DFT results

Formula & Symmetry & Case & Method & Result \\
\hline
tetragonal SiS2 & I-42d & - & DSH & calculated widest gap near the Fermi level 5.005 eV; calculated gap between filled and empty levels 5.005 eV \\
AuRh$_2$Y$_4$ & - & (10$\bar{1}$1) thin film, ~12 Å thick, indexed on the ordered crystal's axes, outermost Y replaced by Lu & HSE06 hybrid DFT & work function 3.06 eV \\
AgInP2Se6 & P-31c & sheet, 2 layers & r2SCAN+D3(BJ) & ionization potential 5.62 eV \\
chalcopyrite AgAlSe$_2$ & - & Fe dopant on an Al site, 1/8 substitution & DFT (PBEsol) & net spin moment of the cell 5 μB; largest spin moment on one atom 3.413 μB \\
Al$_2$Mo$_3$W$_3$ & Pmm2 & - & HSE06 hybrid DFT & density of states within about 0.4 eV of the Fermi level 0.343 states/eV per atom \\
MgSnP & R-3m & (0001) surface, 9.1 Å film & HSE06 hybrid DFT & electron affinity 2.67 eV \\
SSn & I4/m & (100) face, 5.5 Å slab & HSE06 hybrid DFT & mean distance to the nearest neighbour 2.583 Å; distance between the film's outermost nuclei 3.071 Å; shortest distance between two atoms 2.566 Å \\
AsGaIn$_4$P$_4$ & I$\bar{4}$m2 & Se dopant on a P site (next to 4 In), 1/12 substitution & r2SCAN meta-GGA & calculated widest gap near the Fermi level 0.751 eV; calculated gap between filled and empty levels 0.000 eV \\
Ca4AlGa3As4O4 & Cm & - & MACE-MPA-0+D3(BJ) (machine-learned potential) & transverse speed of sound in a polycrystal 2.914 km/s; elastic Debye temperature 365.4 K \\
Co$_{12}$Mo$_2$TiW & P$\bar{6}$m2 & - & r2SCAN+rVV10+SOC & density of states within about 0.4 eV of the Fermi level 0.843 states/eV per atom \\
Ga7PAs5Sb & Cm & neutral Ga-on-As antisite (site 3 of 5), 42-atom cell & HSE06 hybrid DFT & calculated widest gap near the Fermi level 0.887 eV; calculated gap between filled and empty levels 0.000 eV \\
Al$_2$La$_3$O$_7$ & I4/mmm & K dopant on a La site (9-fold site), 1/12 substitution & HSE06 hybrid DFT & density of states within about 0.4 eV of the Fermi level 0.044 states/eV per atom \\